Simulation summary

| Compound | Space group | Case | experimental value | Functional | Remark | Surface formation energy [J/m²] |
|---|---|---|---|---|---|---|
| A-type Gd2O3 | - | (0001) facet, 5.8 Å film | - | r2SCAN | doubtful: it includes the strain energy of another functional's geometry | 0.88 |
| HfTiSi2 | Pmn2_1 | (100) facet, 7.4 Å film | - | revPBE | doubtful: it includes the strain energy of another functional's geometry | 1.75 |
| cubic GaSb | - | (110) facet, 17.1 Å film | - | LDA | - | 0.65 |
| 2H-GaAs | - | (11-20) facet, 12.0 Å film | GaAs (F-43m): surface energy = 0.87 J/m² ((110) face, fracture energy, fracture experiments) | SevenNet-0 (machine-learned potential) | - | 0.49 |
| Li2MnCoAs2 | P-4m2 | (001) facet, 6.2 Å film | - | PET-OMat-S (machine-learned potential) | - | 0.29 |
| HfTiSi4 | F222 | (110) facet, 8.5 Å film | - | PBE | doubtful: it includes the strain energy of another functional's geometry | 2.22 |
| PbCdTe2 | R-3m | (11-20) surface, 8.8 Å film | - | PW91 | doubtful: it includes the strain energy of another functional's geometry | 0.13 |
| HfSiC2 | R3m | (11-20) facet, 8.3 Å film | - | PBEsol | doubtful: it includes the strain energy of another functional's geometry | 1.69 |
| GaAlN2 | P3m1 | (11-20) facet, 7.9 Å film | - | PET-OMat-S+D3(BJ) (machine-learned potential) | - | 2.39 |
| ferruccite (NaBF4) | - | (001) facet, 10.4 Å film | - | r2SCAN | - | 0.19 |
| LiPd2Sb | Fm-3m | (110) facet, 4.5 Å film | - | r2SCAN | doubtful: it includes the strain energy of another functional's geometry | 0.71 |
| Cd2SeTe | P3m1 | (11-20) facet, 11.1 Å film | - | PET-OMat-S (machine-learned potential) | - | 0.16 |